compound  space group  method  D(E) averaged from about 0.2 eV below to about 0.2 eV above EF [states/eV per atom]
tetragonal magnesium scandium zirconium oxide (MgSc2ZrO)  #123  TPSS  0.620
monoclinic zirconium titanium vanadium carbide (ZrTi2VC4)  #12  DFT (LDA)  0.283